First-principles data

At the the RPA on formation and cohesion (on r²SCAN's orbitals) level, Mg2GeO4 in Fd-3m shows an ACFDT-RPA formation energy of -2.65 eV atom⁻¹ and a cohesive energy in the random-phase approximation of 5.00 eV atom⁻¹.

According to r²SCAN, harmonic, Be2GeSiN4 in I-4 has a r2SCAN frequency of the lowest optical mode at Γ (negative values denote imaginary frequencies) of 339 1/cm, a highest Γ-point phonon frequency without LO-TO splitting (r2SCAN) of 853 1/cm, a minimum r2SCAN phonon frequency at cell-doubling zone-boundary points (negative if imaginary) of 194 1/cm, a largest imaginary phonon frequency (r2SCAN, given as negative, 0 if none) of 0 1/cm, a highest r2SCAN phonon frequency of 1022 1/cm and an average phonon frequency (r2SCAN) of 589 1/cm.